First-principles data

Formula, Case, Functional, Remark, Added area-specific resistance vs. the undoped boundary [fΩ m²], Areal resistance [fΩ m²], Average probability of electron reflection [%], Landauer conductance per unit area [×10¹⁵ S/m²]
Ta at the Σ5 (310)[001] symmetric tilt grain boundary of Cu (fcc), "substitutional at Cu site, 4.95 solute atoms/nm²", PBEsol + Landauer transport, the same calculation in r2SCAN missed its lab check on pure metals' clean boundaries; may not be converged, 0.59, 0.741, 46.0, 0.6200
O at the Σ17 (530)[001] symmetric tilt grain boundary in bcc Mo, "interstitial, 1.15 solute atoms per nm²", PBEsol + Landauer transport, the same calculation in r2SCAN missed its lab check on pure metals' clean boundaries; may not be converged, 0.013, 0.824, 50.5, 0.6123
F at a (101̄1)[12̄10] STGB in hcp Ru, "substitutional at Ru site, 1.52 solute atoms/nm²", PBEsol + Landauer transport, the same calculation in r2SCAN missed its lab check on pure metals' clean boundaries, 0.243, 0.526, 46.0, 0.8739
P at the Σ5 (210)[001] symmetric tilt grain boundary of Ir (fcc), "substitutional at Ir site, 1.21 solute atoms/nm²", r²SCAN + Landauer transport, this method missed its lab check on pure metals' clean boundaries; may not be converged, 0.108, 0.563, 53.6, 0.9518